Calculated properties

## the gas-phase dissociative electron attachment e⁻ + SF3Br → SF3 + Br⁻
CCSD(T)//ωB97X-D3(BJ) results
remark: not checked against measurements
thermochemical threshold energy at 0 K: -1.47 eV

## alpha-Al2O3 (space group R-3c), Si on Al's site next to a vacancy of Al, charge -1, spin 1/2, about C1 symmetry
r²SCAN on HSE06 geometries results
net spin on all the Al atoms: -0.02 electrons
net spin on all the O atoms: 1.02 electrons
net spin on all the Si atoms: 0.00 electrons

## O at an interstitial site in a-InGaZnO4, at a site where it rests at charge 0 as a peroxide ion, with O bonded to Zn at 2.05 Å, Ga at 2.07 Å, and O bonded to Ga at 1.95 Å, Zn at 2.10 Å, In at 2.28 Å, Fermi level at the conduction band minimum, against ½O2
HSE06 results
remark: a learned potential made the glass; not checked against measurements, and a related check on crystals missed; one site in one model
formation energy (charge 0): 1.12 eV
formation energy (charge -2): -1.16 eV

## CaCu5-type YCu5 (space group P6/mmm)
r²SCAN results
remark: not checked against measurements
squared Drude plasma energy (along a): 24.1 eV²
squared Drude plasma energy (along c): 62.3 eV²

## Si(NH2)3-NHSi(OH)3 + H3PO4 reaction in water (Si–N bond breaking, silicon nitride cluster model), 1 M etchant, 3 more waters treated explicitly, associative channel
LC-ωPBE-D3(BJ)/SMD//B3LYP-D4 results
remark: this method missed its lab check
Gibbs energy of the reactant complex relative to the separated reactants (25 °C): -24.7 kJ/mol
Gibbs energy of the first transition state relative to the separated reactants (Si-O forms and H transfer, 25 °C): -1.3 kJ/mol
Gibbs energy of the first intermediate relative to the separated reactants (adduct, 25 °C): -87.4 kJ/mol
Gibbs energy of the second transition state relative to the separated reactants (H transfer, 25 °C): -38.6 kJ/mol
Gibbs energy of the second intermediate relative to the separated reactants (adduct, 25 °C): -57.1 kJ/mol
Gibbs energy of the third intermediate relative to the separated reactants (adduct, 25 °C): -60.4 kJ/mol

## gaseous WCp(CO)(NO), name: carbonyl(cyclopentadienyl)(nitrosyl)tungsten
ωB97M-V without VV10//ωB97X-D3(BJ) results
remark: a ground state's spin is unsure
dipole moment: 4.86 D

## elementary step CH2C* + O* → CHC* + OH* on Ni(111)
harmonic transition-state theory on optB88-vdW//rev-vdW-DF2 results
remark: the same calculation in rev-vdW-DF2 missed its lab check on barriers
log10 of the forward rate constant in s⁻¹ (200 °C, per site at unit coverages): -0.4
log10 of the forward rate constant in s⁻¹ (300 °C, per site at unit coverages): 2.1
log10 of the forward rate constant in s⁻¹ (400 °C, per site at unit coverages): 3.8
log10 of the backward rate constant in s⁻¹ (300 °C, per site at unit coverages): 3.9

## substitutional Al on an Ga site near the amorphous HfO2/amorphous InGa3Zn2O8 interface, depth in a-InGa3Zn2O8 = 3.0 Å, relative to interface 1
TASK results
remark: one site in one model; shallow levels aren't counted
stable charge across the gap of amorphous InGa3Zn2O8: 0.00 e

## monoclinic (P21/c) Hf0.5Zr0.5O2 with Sr on 3.12% of the cation sites and compensating vacancies on 1.56% of the O sites, clamped to the polar phase's (001) plane at +1% biaxial strain, in its own lowest orientation, one quasi-random Zr16Hf15SrO63 cell
r²SCAN+rVV10 results
mean Born effective charge of Sr: 2.66 e
mean Born effective charge of Hf: 5.15 e
mean Born effective charge of Zr: 5.22 e
mean Born effective charge of O: -2.59 e

## the reaction SiI3N(C(CH3)(NCH(CH3)2))(CH(CH3)2)* → SiI2N(C(CH3)(NCH(CH3)2))(CH(CH3)2)* + I* on Co/Si-terminated CoSi(100)
RPBE//rev-vdW-DF2 results
remark: an adsorbate has partly split; a lower, chelated state may have been missed; only an estimate, as no saddle converged
activation barrier from the adsorbed reactant: 0.11 eV

## B at the Σ11 (113)[1-10] symmetric tilt grain boundary of fcc Cu, 1 solute atom per 0.85 nm²
PBEsol results
remark: only its sign in r2SCAN was checked against measurements
Rice-Wang change in the work of separation per solute atom (negative if embrittling) (solute at its most stable site on either fracture surface): 0.36 eV

## single gas-phase pair of neutral Nb and Pd atoms, lowest-energy spin-unrestricted solution found
scalar-relativistic CCSD(T) results
remark: less sure, as one determinant describes the pair poorly; unlike r2SCAN's
net number of unpaired spins (0.6 Å apart): 3

## single gas-phase pair of neutral Be and Re atoms, ΔE = E_pair − ΣE_atom, lowest electronic state identified
scalar-relativistic CCSD(T) results
remark: not checked against measurements; lacks spin-orbit coupling, which matters here
interaction energy (1.3 Å apart): 9.853 eV
interaction energy (1.4 Å apart): 6.337 eV
interaction energy (1.5 Å apart): 3.962 eV
interaction energy (1.6 Å apart): 2.382 eV
interaction energy (1.8 Å apart): 0.823 eV
interaction energy (2 Å apart): 0.239 eV

## pristine Mo(110), Mo(CO)6 adsorbed on a full inhibitor layer of 2,2,6,6-tetramethyl-3,5-heptanedione (enol) (bound by Hthd → C11H19O2* + ½ H2; 1.3 per nm²), lateral cell area 1.54 nm², under 10 Pa of gas
transition-state theory on optB88-vdW//r²SCAN+rVV10 results
remark: not checked against measurements; it binds more strongly between the inhibitors; with estimated vibrations
log10 of the equilibrium fractional coverage by the intact molecule, ignoring reactions (250 °C): -9.0

## removal of SiH3 from gaseous Ir(SiH3)(CO)2 to leave Ir(CO)2
CCSD(T)//ωB97X-D3(BJ) results
remark: not checked against measurements; includes a large, rough spin-orbit shift
bond dissociation energy at 0 K: 2.91 eV

## single gas-phase pair of neutral Co and Au atoms, lowest electronic state found, head-on collision, vs. center-of-mass energy
scalar-relativistic CCSD(T) results
remark: not checked against measurements
distance of closest approach (at 30 eV): 1.375 Å
distance of closest approach (at 100 eV): 1.106 Å

## glassy Ga2O3, Ga atom (bonded to 5 O; 3.43 Å from the defect) at an O vacancy holding one H (charge -1; as H on metal; the missing O was bonded to 3 Ga; nearest metals Ga at 1.7 Å, Ga at 1.8 Å, Ga at 2.5 Å, Ga at 3.0 Å and Ga at 3.7 Å)
r²SCAN results
remark: such values missed their lab check; a learned potential made the glass; metals trap two of the electrons, and in HSE06 such forms are almost never as stable as charge +1
quadrupole coupling C_Q of ⁷¹Ga: -18.7 MHz
field-gradient asymmetry η: 0.69

## zinc-blende SiGe (space group F-43m), vacancy of Si, an ordered alloy, charge -3, spin 1/2, about C2v symmetry, nucleus: Si with 4 Ge at 2.40 to 2.44 Å, 4.47 Å from the atom with the most spin, mean of 4 alike
PBEsol on HSE06 geometries results
net spin on the atom (in its Voronoi cell): 0.010 electrons

## YBi2Cu2O4Se2 (space group I4/mmm), r2SCAN structure
LAK + Boltzmann transport with a constant mean free path results
remark: not checked against measurements
transverse orbital magnetoresistance Δρ/ρ (averaged over three axes, with field times mean free path at 100 T nm): 1.1 %
transverse orbital magnetoresistance Δρ/ρ (averaged over three axes, with field times mean free path at 1000 T nm): 47 %
longitudinal orbital magnetoresistance Δρ/ρ (averaged over three axes, with field times mean free path at 100 T nm): 0.27 %
longitudinal orbital magnetoresistance Δρ/ρ (averaged over three axes, with field times mean free path at 1000 T nm): 6.7 %

## the aqueous cleavage of the In-N bond of [In(OH)3-NH2]⁻ (a cluster model of InN in an alkali) by water, 3 further explicit waters, in pure water, hydrolysis
PBE0-D3(BJ)/SMD//B3LYP-D4 results
remark: this method missed its lab check; the metal has fewer neighbors than in many solids, so may react far more easily than its film; the metal may hold too few waters; ωB97M-V's barriers on metals are below measured ones
Gibbs energy barrier at 25 °C (largest rise from the reactants or any minimum reached first): 25.7 kJ/mol
log10 of the Eyring rate per bond in s⁻¹ (25 °C, in pure water): 8.3

## gas-phase reaction SnH3(NH2) → SnH2 + NH3
ωB97M(2)//PBE0-D3(BJ) results
remark: not checked against measurements
reaction enthalpy at 298 K: 69.9 kJ/mol

## low quartz (silica), substitutional iron on the silicon site, spin magnetic moments of 4 and 5 μB in charge states 0 and -1, respectively, metastable in charge state -1
r²SCAN results
remark: this method missed its lab check
transition level above valence band (0/-1): 2.11 eV
transition level below conduction band (0/-1): 4.50 eV

## gas-phase reaction GaCl2(NiPr2) → GaCl2 + NiPr2
r²SCAN-D4//PBE0-D3(BJ) results
remark: not checked against measurements
bond dissociation enthalpy at 298 K: 279.4 kJ/mol

## amorphous 2:2:1 indium-gallium-zinc oxide, Zn atom (with a share of the trapped electrons; neighbours O at 1.95, 2.12 and 2.29 Å; nearest metal Zn at 2.50 Å; 2.57 Å from the defect) at interstitial H (charge -1; as a hydroxyl; nearest metals Ga at 2.4 Å, Zn at 2.6 Å, Zn at 2.6 Å, In at 2.8 Å and Ga at 2.9 Å)
r²SCAN results
remark: not checked against measurements; a learned potential made the glass; it may ionize in a larger cell; metals trap two of the electrons, and in HSE06 such forms are almost never as stable as charge +1; without the cell's charged background, about 0.2 eV higher per unit of positive charge; with the core hole its sign may differ
initial-state Zn 1s binding-energy shift (relative to its element's mean in the defect-free film): 0.74 eV
initial-state Zn 1s binding-energy shift (relative to the same atom without the defect): 0.70 eV

## Gd,Sc-codoped polar orthorhombic (Pca2_1) ZrO2 with Gd on 3.12% and Sc on 3.12% of the cation sites and compensating vacancies on 1.56% of the O sites, zero stress, single Zr30GdScO63 SQS, homogeneous polarization switching via the tetragonal phase
r²SCAN+rVV10 results
remark: this method missed its lab check; real films switch at far lower fields
intrinsic coercive field from the path's steepest slope (forward): 8.4 MV/cm
intrinsic coercive field from the path's steepest slope (backward): 7.2 MV/cm

## a Si dangling bond (backed by three O) with added Cl near the interface of SiO2 on the polar faces of 4H-SiC, 4.6 Å into the amorphous SiO2 from interface 1, the Si face, (0001), of 4H-SiC against SiO2
r²SCAN results
remark: one site in one model; the site was built around H, so may be tight; a lower structure may be missing; not checked against measurements
binding energy (positive if bound) relative to a free Cl atom (charge 0 before and after): 4.78 eV
binding energy (positive if bound) relative to a free Cl atom (Fermi level at the VBM of 4H-SiC): 3.29 eV
binding energy (positive if bound) relative to a free Cl atom (Fermi level at mid-gap of 4H-SiC): 4.59 eV
binding energy (positive if bound) relative to a free Cl atom (Fermi level at the CBM of 4H-SiC): 4.78 eV

## N_O in amorphous In-Ga-Zn-O (In:Ga:Zn = 3:1:1), O site originally coordinated by three Zn (1.96, 2.06, 2.14 Å) and one In (2.08 Å), E_F at the CBM, relative to ½N2 and ½O2
DD-PBE0 results
remark: a learned potential made the glass; not checked against measurements, and a related check on crystals missed; one site in one model
formation energy (charge +1): 5.14 eV
formation energy (charge -1): 3.89 eV

## reaction Rh(EtCp)(chd)(g) + 13/2 N2H4(g) → Rh(s) + 13 HCN(g) + 15 H2(g), chd: 1,3-cyclohexadiene
RPBE//rev-vdW-DF2 results
remark: this method missed its lab check, putting depositions too far uphill
electronic reaction energy: 13.07 eV
reaction free energy with each gas at 1 bar (200 °C): -4.92 eV
reaction free energy with each gas at 1 bar (300 °C): -7.81 eV
reaction free energy with each gas at 1 bar (400 °C): -10.74 eV

## monoclinic hafnium oxide, nitrogen–nitrogen complex (N_i–N_i), in the q = 0 charge state
r²SCAN results
remark: such values missed their lab check, which had only other elements; the frozen core may make Hf's shifts 10 to 20% too large
initial-state Hf 4f binding-energy shift from the perfect crystal (one atom 2.4 Å from the defect's centre): 0.40 eV
initial-state Hf 4f binding-energy shift from the perfect crystal (one atom 2.5 Å from the defect's centre): 0.29 eV
initial-state Hf 4f binding-energy shift from the perfect crystal (one atom 2.6 Å from the defect's centre): 0.30 eV
initial-state Hf 4f binding-energy shift from the perfect crystal (one atom 3.2 Å from the defect's centre): 0.10 eV
initial-state Hf 4f binding-energy shift from the perfect crystal (one atom 3.3 Å from the defect's centre): 0.14 eV

## iPrOH adsorbed on bare TiN(100), non-dissociative adsorption, θ = 0.86 nm⁻²
vdW-DF2 results
remark: the same calculation in r2SCAN+rVV10 missed its lab check
adsorption energy (negative if bound): -0.77 eV

## Ti(cyclo[CCHCHCHCH]) adsorbed on Si-terminated C54-TiSi2(111)
rev-vdW-DF2 results
shortest bond from adsorbate Ti to surface Si: 2.55 Å
shortest bond from adsorbate Ti to surface Ti: 2.70 Å
shortest bond from adsorbate C to surface Si: 1.89 Å
longest Ti-C bond length within the adsorbate: 2.38 Å
longest C-C bond length within the adsorbate: 1.44 Å

## [WO2(C3H3O4)2(H2O)](aq), octahedral, singlet, ligand bound by 3 carboxyl O, protonated at carboxyl O ×2; ligand, in any protonation state: malonate
B3LYP-D4/C-PCM with 12 explicit outer waters results
remark: a species often fell apart among outer waters
mean bond length from W to the ligand's carboxyl O: 2.050 Å
mean bond length from W to oxo: 1.736 Å
mean bond length from W to water: 2.247 Å
number of hydrogen bonds donated to the outer waters: 3
number of hydrogen bonds accepted from the outer waters: 6